| crystal | symmetry | case | method | remark | result |
|---|---|---|---|---|---|
| vacancy-compensated Ba-doped Pca2₁ Hf₀.₅Zr₀.₅O₂, Ba on 3.12% of cation sites and vacancies on 1.56% of O sites | - | stress-free, one quasi-random Zr16Hf15BaO63 cell, single domain, axis 1 the long one and 3 along the polarization as counted from fluorite | DFT-LDA | not checked against measurements | piezoelectric constant e33 -1.65 C/m²; piezoelectric constant e31 -1.20 C/m²; piezoelectric constant e32 -1.70 C/m²; piezoelectric constant e15 -0.17 C/m²; piezoelectric constant e24 0.66 C/m² |
| zinc-blende AlAs | - | iron interstitial, neutral, 2 unpaired electrons, 1e20 defects/cm³ | HSE06 (partly with r²SCAN force constants) + T-matrix and Boltzmann transport | the same calculation in r2SCAN missed its lab check; leaves out scattering by the defect's spin or reorientation | lattice thermal conductivity at 200 K 72.6 W/(m K); lattice thermal conductivity at 400 K 40.8 W/(m K); lattice thermal conductivity at 600 K 28.3 W/(m K) |
| otherwise H-covered GaN(0001)-2×2 with N adatoms | - | reaction C2H5* → C2H5(g) (desorption of a radical) at a surface N adatom, a neighbouring Ga bears H, 1.05 nm² cell | RPBE//r²SCAN+rVV10 | not checked against measurements | desorption energy 3.31 eV |
| gaseous Zn(dmae)2⁻ | - | doublet, anion of: bis(2-dimethylaminoethoxo)zinc | ωB97X-D3(BJ) | the ion is at best metastable | zero-point energy 7.831 eV |
| gas-phase dissociation Ru(MeCp)H⁺ → Ru(MeCp)⁺ + H | - | - | ωB97M-V//ωB97X-D3(BJ) | not checked against measurements | dissociation energy at 0 K 1.82 eV |
| 3C-SiC | F-43m | chlorine incorporated on the carbon sublattice, in its lowest form at each charge | DD-r²SCAN | not checked against measurements | relaxation volume (charge +3, Fermi level at the valence band top) 10.4 Å³; relaxation volume (charge +3, Fermi level at the conduction band bottom) 9.5 Å³; slope of the formation energy with tensile biaxial strain in the (001) plane (charge +3, Fermi level at the valence band top) -205 meV/%; slope of the formation energy with tensile strain under uniaxial stress along [110] (charge +3, Fermi level at the valence band top) -109 meV/% |
| the reaction MoOF4* + Al* → MoOF3* + AlF* on Mo(110) | - | - | optB88-vdW//rev-vdW-DF2 | this method puts whole depositions too far uphill | reaction energy (each species adsorbed separately) -1.27 eV |
| FeSi-type RuSi | P213 | As on Si's site | HSE06 hybrid DFT | an unsure finite-size correction; spin-orbit coupling matters here, and is left out; a less sure level; this method missed its lab check | transition level above valence band (+1/0) 0.50 eV; transition level below conduction band (+1/0) 0.25 eV |